Computed values

When a Hf atom (bonded to 6 O at 1.90 to 2.42 Å; 2.1 Å from the defect's centre; 1.5 Å into the monoclinic HfO2 from the interface) at an O vacancy (charge 0; 3.4 Å into the monoclinic HfO2 from the interface) in a stack of monoclinic HfO2(001) on amorphous SiO2 is calculated with HSE06 ΔSCF (remark: atoms' shifts narrowly missed their lab check; one small model of the interface; the frozen core made Hf's shifts 21% too large in test molecules), the Hf 4f binding energy shift with respect to the same atom without the defect is -0.87 eV. We ran HSE06 ΔSCF on a Hf atom (bonded to 6 O at 1.99 to 2.15 Å; 3.7 Å from the defect's centre; 3.3 Å into the amorphous Hf0.5Zr0.5O2 from the interface) at interstitial H (charge +1; 4.6 Å into the amorphous Hf0.5Zr0.5O2 from the interface) in a stack of a-Hf0.5Zr0.5O2 on a-SiO2 (remark: atoms' shifts narrowly missed their lab check; one small model of the interface; the frozen core made Hf's shifts 21% too large in test molecules) and found that its ΔE_B(Hf 4f) referenced to the average line position inside the a-Hf0.5Zr0.5O2 layer without the defect is -0.04 eV.